Computed values

KCaBe2B2O6F in P-31c by DFT (r2SCAN) → avg. Bader vol. (K) 17.4 Å3, avg. Bader vol. (Ca) 11.7 Å3, avg. Bader vol. (Be) 1.4 Å3, avg. Bader vol. (B) 1.7 Å3, avg. Bader vol. (O) 15.2 Å3, avg. Bader vol. (F) 13.7 Å3
VTaTe3 in C2/m by r2SCAN+rVV10 → avg. Bader vol. (Ta) 16.0 Å3, avg. Bader vol. (V) 11.9 Å3, avg. Bader vol. (Te) 33.6 Å3
RhYbLa2O6 in P21/c by DFT (r2SCAN) → avg. Bader vol. (La) 18.2 Å3, avg. Bader vol. (Yb) 11.5 Å3, avg. Bader vol. (Rh) 11.7 Å3, avg. Bader vol. (O) 12.6 Å3
Ni2V3W(PO4)6 in P1 by r2SCAN+U → avg. Bader vol. (Ni) 10.5 Å3, avg. Bader vol. (V) 7.8 Å3, avg. Bader vol. (W) 9.8 Å3, avg. Bader vol. (P) 2.8 Å3, avg. Bader vol. (O) 15.0 Å3